Calculated properties

We ran r²SCAN on HSE06 geometries on Ge on Ga's site next to interstitial N in wurtzite GaN (space group P63mc) (charge +1, spin 1/2, about C1 symmetry, nucleus: Ga with 4 N at 1.93 to 1.95 Å, 4.54 Å from the atom with the most spin) and found that its ⁶⁹Ga quadrupolar coupling constant CQ is -5.07 MHz and its net spin within the atom's Voronoi cell is 0.005 electrons.